DFT results

When ordered Na0.5Li0.5CaAs0.5P0.5 [Pmm2] (1/1 SL) is calculated with r2SCAN meta-GGA, the maximum phonon frequency at Γ (simulation cell) is 314.4 1/cm.

We ran r2SCAN meta-GGA on TlRb2I3 [Immm] and found that its maximum phonon frequency at Γ (simulation cell) is 87.65 1/cm.

We ran r2SCAN meta-GGA on BiYS3 [P21/m] and found that its maximum phonon frequency at Γ (simulation cell) is 317.8 1/cm.

We ran DFT-LDA on ordered Sn0.75Ge0.25O2 [R-3] and found that its maximum phonon frequency at Γ (simulation cell) is 675.9 1/cm and its mixing enthalpy with respect to Pa-3 SnO2 and Pa-3 GeO2 is 4.935 meV/atom.

We ran r2SCAN meta-GGA on ordered ZnSi0.75Ge0.25N2 [P1] and found that its maximum phonon frequency at Γ (simulation cell) is 919.4 1/cm and its mixing enthalpy with respect to Pna21 ZnSiN2 and Pna21 ZnGeN2 is 4.091 meV/atom.

When ordered Hg0.25Mg0.75Se [Amm2] is calculated with DFT-LDA, the maximum phonon frequency at Γ (simulation cell) is 315.9 1/cm.

We ran r²SCAN+rVV10 on WOI4 [P-1] and found that its maximum phonon frequency at Γ (simulation cell) is 805.6 1/cm.

We ran r2SCAN meta-GGA on YLuO4 [C2/m] and found that its maximum phonon frequency at Γ (simulation cell) is 920.4 1/cm and its mixing enthalpy with respect to C2/m YO2 and C2/m LuO2 is 2.399 meV/atom.

We ran PET-OMat-S (machine-learned potential) on Pd2NiTi [F222] and found that its maximum phonon frequency at Γ (simulation cell) is 222.3 1/cm and its mixing enthalpy with respect to I4/mmm TiPd3 and I4/mmm TiNi3 is 33.76 meV/atom.

When SnGe6C [Cm] is calculated with GFN1-xTB (tight binding), the maximum phonon frequency at Γ (simulation cell) is 498.5 1/cm.

When ordered Al0.5Ga0.5P0.75As0.25 [Fmm2] is calculated with DFT (PBEsol), the maximum phonon frequency at Γ (simulation cell) is 431.9 1/cm.

When Zn2Sn2BiP2As [C2] is calculated with DFT-LDA, the maximum phonon frequency at Γ (simulation cell) is 318.0 1/cm.

We ran DFT (PBEsol) on Hf2SiGeO8 [I-4m2] and found that its maximum phonon frequency at Γ (simulation cell) is 968.2 1/cm and its mixing enthalpy with respect to I41/amd HfSiO4 and I41/amd HfGeO4 is 6.567 meV/atom.

We ran DFT (PBEsol) on GaSb and found that its maximum phonon frequency at Γ (simulation cell) is 218.6 1/cm.

When RuCaSrH6 [F-43m] is calculated with r²SCAN+D3(BJ), the maximum phonon frequency at Γ (simulation cell) is 1827 1/cm and the mixing enthalpy with respect to Fm-3m Sr2RuH6 and Fm-3m Ca2RuH6 is 12.49 meV/atom.

We ran r2SCAN meta-GGA on CdPb2Se3 [C2/m] and found that its maximum phonon frequency at Γ (simulation cell) is 155.4 1/cm.

We ran GFN1-xTB (tight binding) on SiSn [C2/c] and found that its maximum phonon frequency at Γ (simulation cell) is 516.0 1/cm.

When ordered HgTe0.25S0.75 [P-43m] is calculated with r2SCAN meta-GGA, the maximum phonon frequency at Γ (simulation cell) is 242.9 1/cm and the mixing enthalpy with respect to F-43m HgTe and F-43m HgS is 24.31 meV/atom.

When VCl2 [C2/m] (+3% shear deformation between [010] and [001]) is calculated with r²SCAN+D3(BJ), the maximum phonon frequency at Γ (simulation cell) is 317.5 1/cm, the highest spin magnetic moment among all atomic sites is 2.562 μ_B, the ΔE vs. the undeformed cell is 0.471 meV/atom and the tangential stress is 0.237 GPa.

We ran MACE-MPA-0 (machine-learned potential) on Cu3SrS4 [Cmmm] and found that its maximum phonon frequency at Γ (simulation cell) is 310.1 1/cm.

We ran DFT-LDA on SnSiGe2 [Pmn21] and found that its maximum phonon frequency at Γ (simulation cell) is 389.6 1/cm and its mixing enthalpy with respect to Pmna SnGe and Pmna SiGe is 36.54 meV/atom.

We ran SevenNet-l3i5+D3(BJ) (machine-learned potential) on GaAlO3 [Cmc21] and found that its maximum phonon frequency at Γ (simulation cell) is 764.6 1/cm.

We ran rVV10 on GaOCl [Pmmn] and found that its maximum phonon frequency at Γ (simulation cell) is 695.5 1/cm.

We ran r2SCAN meta-GGA on Bi3In4Sb [P-43m] and found that its maximum phonon frequency at Γ (simulation cell) is 159.2 1/cm and its mixing enthalpy with respect to F-43m InSb and F-43m InBi is 3.521 meV/atom.